| Compound | Symmetry | System | Theory | Remark | Result |
|---|---|---|---|---|---|
| molybdenite (molybdenum disulphide) | #194 | Mo monovacancy adjacent to S-site Cl, 2H polytype, at the measured lattice, charge -3, atom: Mo with 5 S at 2.34 to 2.40 Å and 1 Cl at 2.45 Å, 2.5 Å from the defect | r2SCAN ΔSCF | such values missed their lab check, which had only other elements | Mo 3d core-level shift relative to the perfect crystal -1.25 eV; initial-state component of the molybdenum 3d XPS chemical shift, referenced to the defect-free host -1.11 eV; final-state contribution to the Mo 3d core-level shift relative to the perfect crystal -0.14 eV |
| monoclinic HfO2(010) between Mo(110) electrodes with 5.6 more O per nm² | - | Mo atom (bonded to 1 O at 2.15 Å and 10 Mo at 2.56 to 3.19 Å; 2.2 Å from the defect's centre; in the electrode's outer plane) at an O vacancy (1.7 Å into the monoclinic HfO2(010) from the electrode's outer plane) in a stack | PBEsol ΔSCF on r2SCAN geometries | atoms' shifts narrowly missed their lab check; one small model of the interface | change in the same atom's Mo 3d binding energy on introducing the defect -0.30 eV; Mo 3d ΔBE, initial-state part (with defect minus without, same atom) -0.33 eV; core-hole screening contribution to the Mo 3d shift with respect to the same atom in the absence of the defect 0.03 eV |
| 2H-tungsten disulfide | - | W-site Mo adjacent to S-site C, 2H polytype, at the measured lattice, charge 0, atom: Mo with 1 C at 2.02 Å and 5 S at 2.41 to 2.43 Å, part of the defect | HSE06 ΔSCF on r2SCAN geometries | such values missed their lab check, which had only other elements | ΔE_B(Mo 3d) relative to Mo_W (q = 0) -0.15 eV |